Simulation summary

Within DFT (LDA), CsCl-type RuAl (+1.5% (110) biaxial strain, out-of-plane dimension fixed) is found to have a density of states N(E) averaged over approximately EF ± 0.2 eV of 0.790 states/eV per atom, an average electron speed at the Fermi level of 5.598 10⁵ m/s, a ΔE vs. the undeformed cell of 9.211 meV atom⁻¹ and a direction-averaged in-plane stress σip (positive for tension) of 7.593 GPa.
Within DFT (LDA), C15b Laves phase MgSnCu4 is found to have a density of states N(E) averaged over approximately EF ± 0.2 eV of 0.143 states/eV per atom.